First-principles data

Calculations on the band of the Si-N stretch of NH2 bonded to Si (mixed with the motion of the slab's own bonds; one mode per cell) at the reacting site after the step NH3(g) → NH2* + H* (at two bonded surface atoms (bare Si and bare Si)) on H/Si(110) (H-capped everywhere but the reacting site) (cell covering 1.3 square nanometres) with PBEsol (remark: not checked against measurements; the product may have lower forms) yield an infrared intensity (per cell, field normal to the surface) of 6.5 km/mol.
Calculations on the band of the umbrella of CH3 bonded to N (mixed with the antisymmetric deformation of CH3 bonded to Si; 2 modes per cell) at the reacting site after the step N-H* + SiMe3(NMe2) → N-SiMe2(NMe2)* + CH4 on β-Si3N4(0001) surface terminated with 6.0 NH2 and 6.0 NH per nm² (cell covering 1.5 square nanometres) with PBEsol (remark: not checked against measurements; the product may have lower forms) yield an infrared intensity (per cell, field normal to the surface) of 6.1 km/mol.
Calculations on the band of the Si-O stretch of OH bonded to Hf and Si (mixed with the motion of the slab's own bonds; one mode per cell) at the reacting site after the step Hf-O-H* + SiH3(NiPr2) → Hf-O-SiH3* + HNiPr2 (earlier: HfCl4 binds at O-H and loses Cl as HCl, then H2O replaces the grafted group's Cl with OH, releasing HCl (three times)) on α-cristobalite SiO2(101) with 4.9 single silanols per nm² (1.6 nm² cell) with r2SCAN+rVV10 (remark: not checked against measurements; the product may have lower forms) yield an infrared intensity (per cell, field normal to the surface) of 89 km/mol.